Computed values

We ran r²SCAN on BaGe4 (I4/mmm, tetragonal) and found that its density is 5.78 g/cm³, its energy above competing phases is 149 meV/atom, its cohesive energy is 3.74 eV/atom and its states at Fermi level is 0.37 per eV per atom.
We ran r²SCAN on LuY(BO3)2 (P2/c, monoclinic) and found that its density is 5.48 g/cm³ and its cohesive energy is 7.12 eV/atom.
When Rb3BrF (P3m1, trigonal) is calculated with optB86b-vdW, the density is 3.01 g/cm³ and the states at Fermi level is 0.179 per eV per atom.
When CsCl-type ScAl is calculated with PBEsol, the density is 3.19 g/cm³ and the states at Fermi level is 0.38 per eV per atom.
We ran r²SCAN on Li2CrP2 (P63/mmc) and found that its density is 2.90 g/cm³, its energy above competing phases is 225 meV/atom, its cohesive energy is 3.13 eV/atom and its states at Fermi level is 0.24 per eV per atom.
We ran r2SCAN+rVV10 on TiSb2O5 (Imm2, orthorhombic) and found that its density is 5.98 g/cm³, its energy above competing phases is 121 meV/atom and its cohesive energy is 5.15 eV/atom.
We ran r2SCAN+rVV10 on K2SiAs2 (Ibam, orthorhombic) and found that its density is 2.94 g/cm³ and its cohesive energy is 3.14 eV/atom.
When SrSnSeS (Pmm2, orthorhombic) is calculated with r2SCAN+rVV10, the density is 4.70 g/cm³, the energy above competing phases is 59 meV/atom and the cohesive energy is 4.20 eV/atom.
We ran r²SCAN on Mg2Ir3Si (P63/mmc, hexagonal) and found that its density is 11.78 g/cm³, its energy above competing phases is 48 meV/atom, its cohesive energy is 5.47 eV/atom and its states at Fermi level is 0.61 per eV per atom.
When PtGaGe (Pnma, orthorhombic) is calculated with PBEsol, the density is 10.61 g/cm³ and the states at Fermi level is 0.35 per eV per atom.
When CsNaBe2Cl6 (P1, triclinic) is calculated with r2SCAN+rVV10, the density is 2.54 g/cm³, the energy above competing phases is 17 meV/atom and the cohesive energy is 3.71 eV/atom.
We ran PBEsol on Na5AgTe3 (Imm2, orthorhombic) and found that its density is 3.76 g/cm³.
When Mg2Al (P-62m, hexagonal) is calculated with PBEsol, the density is 2.06 g/cm³ and the states at Fermi level is 0.40 per eV per atom.
We ran vdW-DF3-opt2 on 4Hb-tantalum disulfide (P63/mmc, hexagonal) and found that its density is 7.20 g/cm³ and its states at Fermi level is 0.53 per eV per atom. In the lab, TaS2 (hexagonal) shows a density of 6.86 g/cm³ (298 K).
We ran r²SCAN on K2PbSnO3 (R3, rhombohedral) and found that its density is 4.88 g/cm³ and its energy above competing phases is 41 meV/atom.
We ran vdW-DF3-opt2 on Ta2B3Se (P-3m1, trigonal) and found that its density is 10.92 g/cm³, its energy above competing phases is 37 meV/atom and its states at Fermi level is 0.32 per eV per atom.
We ran r²SCAN on TlBi2 (P6/mmm, hexagonal) and found that its density is 10.77 g/cm³, its cohesive energy is 2.20 eV/atom and its states at Fermi level is 0.473 per eV per atom.
We ran r2SCAN+rVV10 on Bi2IBr (C2/m, monoclinic) and found that its density is 6.81 g/cm³, its energy above competing phases is 19 meV/atom and its cohesive energy is 2.43 eV/atom.
We ran r2SCAN+rVV10 on RhAsO (Pca21, orthorhombic) and found that its density is 8.16 g/cm³, its energy above competing phases is -61 meV/atom and its cohesive energy is 4.89 eV/atom.
We ran r2SCAN+rVV10 on Sc2Te9 (C2/m, monoclinic) (nonmagnetic calculation) and found that its density is 5.80 g/cm³, its cohesive energy is 3.33 eV/atom and its states at Fermi level is 0.163 per eV per atom.
When AlSiTe3 (P-31m) is calculated with optB86b-vdW, the density is 5.00 g/cm³ and the energy above competing phases is -37 meV/atom.
We ran r²SCAN on LiBiO2 (Ibam) and found that its density is 7.17 g/cm³, its energy above competing phases is 6 meV/atom and its cohesive energy is 3.98 eV/atom.
When LiVO2 (I41/amd, tetragonal) is calculated with r2SCAN+U, the density is 4.18 g/cm³ and the energy above competing phases is -28 meV/atom. Experiment gives LiVO2 (R-3m) a density of 4.4 g/cm³.
We ran r²SCAN on ThSiTe (P4/nmm, tetragonal) and found that its density is 7.92 g/cm³, its energy above competing phases is 64 meV/atom, its cohesive energy is 5.27 eV/atom and its states at Fermi level is 0.19 per eV per atom. In the lab, it shows a density of 7.97 g/cm³ (tetragonal, powder, directly measured).